Simulation summary

| Crystal | Space group | System | Functional | Lattice parameter a [Å] | c [Å] | Mean dopant–neighbour distance over the 12 closest atoms [Å] | Change in average atomic volume [%] |
|---|---|---|---|---|---|---|---|
| Ti<sub>5</sub>Ga<sub>2</sub>C<sub>3</sub> | No. 166 | Si<sub>Ga</sub>, 1 out of 8 | r²SCAN | 3.074 | 47.14 | 2.928 | -0.583 |